Computed values

According to DFT (r2SCAN), TiBiFeRuO$_{6}$ in #146 has a net magnetic moment of 0.50 μB/atom. At the DFT (PBEsol) level, the (001) surface of Cr3S4-type Co$_{3}$Se$_{4}$ (5.3 Å thick film) shows a net magnetic moment of 0.16 μB/atom. At the PW91 level, the (11$\bar{2}$0) surface of FeCoNi in #156 (5.0 Å thick film) shows a net magnetic moment of 1.79 μB/atom. According to DFT (PBEsol), the (11$\bar{2}$0) surface of L11 NiCu (7.4 Å thick film) (remark: doubtful) has a net magnetic moment of 0.16 μB/atom.